Computed values

Q: What does PET-MAD-S 1.6 (machine-learned potential) give for Sn3Pb3C4Ge2 (Cm)?
A: The Voigt–Reuss–Hill shear modulus is 42.02 GPa, the VRH-averaged elastic modulus E is 106.9 GPa, the max. Γ phonon freq. (computed cell) is 571.8 cm⁻¹, the energy relative to the composition-weighted average of Pb3C2Ge and Sn3C2Ge in their Imm2 forms is 1.198 meV atom⁻¹, the Voigt-Reuss-Hill Poisson ratio ν_VRH is 0.272 and the longitudinal acoustic velocity (polycrystalline average) is 4.166 km s⁻¹.

Task: estimate the DFT (PBEsol) result for La2AgAuIn2Ga4 (C2) (+0.8% biaxial strain in the (001) plane).
Answer: mean atomic volume 21.8 Å³/atom

Q: What does DFT (r2SCAN) give for Ca2AuSb (Fm-3m) (on the lattice of Ca2AuBi)?
A: The average nearest-neighbor distance is 3.284 Å and the average distance from the Sb site to its 8 nearest neighbors is 3.284 Å.

Q: What does MACE-MPA-0 (machine-learned potential) give for LaZnPO (R-3m) (-4.5% uniaxial strain along [11-20])?
A: The mean atomic volume is 18.3 Å³/atom.

Q: What does DFT (PBEsol) give for Rh5Ir (P4/mmm)?
A: The mean density of states in a window of roughly ±0.2 eV centred on EF is 1.202 states/eV per atom, the intraband plasma frequency ωp (isotropic average) is 9.295 eV, the in-plane Drude plasma frequency is 9.496 eV, the bare c-axis plasma frequency ωp,c is 8.878 eV, the direction-averaged ρλ is 3.658 10⁻¹⁶ Ω m² and the bulk resistivity × MFP, basal plane is 3.492 10⁻¹⁶ Ω m².

Task: estimate the SCAN+rVV10 result for CaIrN (P42/mmc).
Answer: mean atomic volume 15.7 Å³/atom

Q: What does DFT (PBEsol) give for Cs2Sn2O3 (R-3m)?
A: The formation energy is -1.49 eV atom⁻¹.

Task: estimate the DFT (PBEsol) result for MoIr3 (P63/mmc) (remark: without LO-TO splitting).
Answer: highest Γ-point phonon frequency 223 cm⁻¹

Q: What does revTPSS give for YSc2InN4 (Pmm2) (+1% biaxial strain in the (010) plane)?
A: The computed minimum direct energy gap is 0.686 eV.

Q: What does DFT (PBEsol) give for Li8SF6 (R-3) (remark: doubtful)?
A: The hole effective mass (harmonic mean over directions) is 5.845 mₑ.

Q: What does GW (G0W0 from r2SCAN) give for ZnTlAlSe3Te (P1)?
A: The computed bandgap is 1.46 eV.

Q: What does PET-OMAD-S (machine-learned potential) give for CdIn2TeSSe2 (P1)?
A: The K0 is 28 GPa.

Task: estimate the DFT (r2SCAN) result for Hf2AlC MAX phase (P63/mmc) (on the lattice of Hf2GaC).
Answer: average nearest-neighbor distance 2.429 Å and average distance from the Al site to its 12 nearest neighbors 3.110 Å

Task: estimate the optPBE-vdW result for Ca2Pd3Si (R-3m) (remark: without LO-TO splitting).
Answer: highest Γ-point phonon frequency 260 cm⁻¹

Task: estimate the hybrid DFT (HSE06) result for CaV2O6 (C2/m).
Answer: computed minimum direct energy gap 4.484 eV

Task: estimate the DFT (PBEsol) result for LiSc3Pd4 (Im-3m).
Answer: K0 111 GPa